Simulation summary

Compound  Space group  Case  Functional  Remark  Density of states within about 0.2 eV of the Fermi level [states/eV per atom]
BaPdInSn2  I4mm  (100) surface, 7.3 Å film  DFT (r2SCAN)  doubtful  0.496